At the DFT-r2SCAN level, V_Ti in antiferrodistortive STO (charge -4) shows a Bader charge of O (mean over 6 atoms 2.1 Å from the defect's centre) of -1.22 e, a Bader charge of Sr (mean over 8 atoms 3.2 Å from the defect's centre) of 1.62 e and a Bader charge of Ti (mean over 6 atoms 3.9 Å from the defect's centre) of 2.24 e.
According to RPBE//rev-vdW-DF2, the reaction AlCpI* → AlI* + (Cp)* on Al/Rh-terminated RhAl(110) (remark: this method puts whole depositions too far uphill) has a reaction energy (each species adsorbed separately) of -0.12 eV.